Q: What does MS2 give for Au2PdIn in P3m1?
A: The density of states N(E) averaged over approximately E_F ± 0.2 eV is 0.354 states/eV per atom.

Q: What does PBE give for Ge2SiC in P3m1 (at 12 GPa) (remark: doubtful)?
A: The density of states N(E) averaged over approximately E_F ± 0.2 eV is 0.270 states/eV per atom.

Task: estimate the revTPSS result for BaAl2 in Fd-3m (on the lattice of CaAl2).
Answer: density of states N(E) averaged over approximately E_F ± 0.2 eV 0.492 states/eV per atom

Q: What does LDA give for C2Si3 in Imm2?
A: The density of states N(E) averaged over approximately E_F ± 0.2 eV is 0.289 states/eV per atom.

Q: What does PBE give for fluorite-type cobalt disilicide?
A: The density of states N(E) averaged over approximately E_F ± 0.2 eV is 0.348 states/eV per atom and the mean carrier speed at the Fermi energy is 7.426 10⁵ m/s.

Experiment gives unstrained Mn3AlC (perovskite type, Pm-3m) an ordered moment of 1.25 μB (for Mn).
Task: estimate the PBEsol result for Mn3AlC in Pm-3m (-0.8% uniaxial strain along [110]).
Answer: density of states N(E) averaged over approximately E_F ± 0.2 eV 0.772 states/eV per atom, spin polarisation near the Fermi level -41.01 % and highest spin magnetic moment among all atomic sites 1.330 μB

Task: estimate the PBE result for CaIn2Si2 in P4mm (+3% biaxial strain in the (001) plane).
Answer: density of states N(E) averaged over approximately E_F ± 0.2 eV 0.221 states/eV per atom

Task: estimate the PBE result for AgLiO in P4/mmm.
Answer: density of states N(E) averaged over approximately E_F ± 0.2 eV 0.109 states/eV per atom, isotropic shear modulus μ (Hill approximation) 33.57 GPa, aggregate Young's modulus Y (VRH) 87.96 GPa, c11 138.6 GPa, c12 9.80 GPa and c13 36.54 GPa

Q: What does LDA give for MnNiSSe in Pmc2_1 (-0.5% uniaxial strain along [100])?
A: The density of states N(E) averaged over approximately E_F ± 0.2 eV is 0.428 states/eV per atom, the spin polarisation near the Fermi level is 76.90 % and the highest spin magnetic moment among all atomic sites is 3.603 μB.

Q: What does PBE give for AgCuIn4 in I422 (remark: doubtful: the k-mesh, or the interpolation on it, may be too coarse)?
A: The density of states N(E) averaged over approximately E_F ± 0.2 eV is 0.386 states/eV per atom.

Task: estimate the AM05 result for In2S2Se in P-3m1.
Answer: density of states N(E) averaged over approximately E_F ± 0.2 eV 0.341 states/eV per atom

Task: estimate the PBEsol result for Sr2FeOsO6 in Fm-3m (remark: doubtful).
Answer: density of states N(E) averaged over approximately E_F ± 0.2 eV 0.327 states/eV per atom, spin polarisation near the Fermi level -10.79 % and highest spin magnetic moment among all atomic sites 3.785 μB

Q: What does LDA give for MoSiC2 in P-4m2 (+3% biaxial strain in the (001) plane)?
A: The density of states N(E) averaged over approximately E_F ± 0.2 eV is 0.636 states/eV per atom, the mean carrier speed at the Fermi energy is 4.053 10⁵ m/s and the mean biaxial stress (tension positive) is 7.870 GPa.

Q: What does PBEsol give for PbH4 in Cmcm (on the lattice of SnH4)?
A: The density of states N(E) averaged over approximately E_F ± 0.2 eV is 0.162 states/eV per atom.

Task: estimate the LDA result for AgAuSn in I4/mmm.
Answer: density of states N(E) averaged over approximately E_F ± 0.2 eV 0.350 states/eV per atom

Q: What does PBE give for WTiO4 in Cmmm (+1.5% biaxial strain in the (001) plane, other dimensions held)?
A: The density of states N(E) averaged over approximately E_F ± 0.2 eV is 0.649 states/eV per atom, the total energy per atom referenced to zero strain is 7.706 meV atom⁻¹ and the mean biaxial stress (tension positive) is 7.544 GPa.

Q: What does r2SCAN give for Si in I4/mmm (started as Immm)?
A: The density of states N(E) averaged over approximately E_F ± 0.2 eV is 0.371 states/eV per atom, the mean carrier speed at the Fermi energy is 18.58 10⁵ m/s and the total energy with respect to the diamond structure is 674.2 meV atom⁻¹.

Q: What does PBEsol give for K4PtNi in R-3m (+2% uniaxial strain along [1-100], other dimensions held) (remark: doubtful)?
A: The density of states N(E) averaged over approximately E_F ± 0.2 eV is 0.776 states/eV per atom and the highest spin magnetic moment among all atomic sites is 0.145 μB.

Experimentally, unstrained BiFeO3 (perovskite, R3c) has an ordered moment of 3.7 μB (for Fe, neutron diffraction).
Task: estimate the PBEsol result for bismuth ferrite in R3c (+1% biaxial strain in the (0001) plane) (remark: not the ground state).
Answer: density of states N(E) averaged over approximately E_F ± 0.2 eV 0.615 states/eV per atom, spin polarisation near the Fermi level -61.61 %, highest spin magnetic moment among all atomic sites 2.859 μB, total energy per atom referenced to zero strain 1.621 meV atom⁻¹ and mean biaxial stress (tension positive) 2.506 GPa

Q: What does r2SCAN give for MoZrC2 in P3m1?
A: The density of states N(E) averaged over approximately E_F ± 0.2 eV is 0.406 states/eV per atom.

Task: estimate the r2SCAN+rVV10 result for WVS2Se2 in P3m1.
Answer: density of states N(E) averaged over approximately E_F ± 0.2 eV 0.115 states/eV per atom, spin polarisation near the Fermi level -54.59 % and highest spin magnetic moment among all atomic sites 1.004 μB

Task: estimate the PBEsol result for Ta3SiC4 in P-43m (+3% uniaxial strain along [001]).
Answer: density of states N(E) averaged over approximately E_F ± 0.2 eV 0.551 states/eV per atom, total energy per atom referenced to zero strain 5.770 meV atom⁻¹ and uniaxial normal stress (compression negative) 4.946 GPa

Q: What does r2SCAN give for La2PtTiS6 in Fm-3m?
A: The density of states N(E) averaged over approximately E_F ± 0.2 eV is 0.279 states/eV per atom.

Task: estimate the LDA result for RuPdNi2Ge4 in Pm (-2.25% biaxial strain in the (001) plane, other dimensions held).
Answer: density of states N(E) averaged over approximately E_F ± 0.2 eV 0.285 states/eV per atom

Task: estimate the RPBE result for silver (remark: doubtful).
Answer: density of states N(E) averaged over approximately E_F ± 0.2 eV 0.283 states/eV per atom

Task: estimate the PBEsol result for delafossite PdCoO2 in R-3m.
Answer: density of states N(E) averaged over approximately E_F ± 0.2 eV 0.213 states/eV per atom and mean carrier speed at the Fermi energy 4.118 10⁵ m/s

Task: estimate the PBEsol result for Pd2NiPtGe4 in Pm (-2.4% biaxial strain in the (001) plane, other dimensions held).
Answer: density of states N(E) averaged over approximately E_F ± 0.2 eV 0.316 states/eV per atom, total energy per atom referenced to zero strain 20.82 meV atom⁻¹ and mean biaxial stress (tension positive) -9.473 GPa

Q: What does PBE+D3(BJ) give for copper(II) selenide in P4/nmm?
A: The density of states N(E) averaged over approximately E_F ± 0.2 eV is 0.671 states/eV per atom, the mean carrier speed at the Fermi energy is 4.789 10⁵ m/s and the energy relative to the Cmcm phase is 32.16 meV atom⁻¹.

Q: What does vdW-DF2 give for Rh3Co3Al2 in P-6m2?
A: The density of states N(E) averaged over approximately E_F ± 0.2 eV is 1.421 states/eV per atom, the spin polarisation near the Fermi level is -55.45 % and the highest spin magnetic moment among all atomic sites is 1.651 μB.

Task: estimate the SCAN result for ScHg3C in Pm-3m.
Answer: density of states N(E) averaged over approximately E_F ± 0.2 eV 0.483 states/eV per atom

Q: What does PBEsol+SOC give for SiPb in I-4m2?
A: The density of states N(E) averaged over approximately E_F ± 0.2 eV is 0.486 states/eV per atom and the mean carrier speed at the Fermi energy is 11.29 10⁵ m/s.

Q: What does PBEsol give for A15 V3Ge in Pm-3n (on the lattice of V3Si)?
A: The density of states N(E) averaged over approximately E_F ± 0.2 eV is 1.519 states/eV per atom and the highest spin magnetic moment among all atomic sites is 0.000 μB.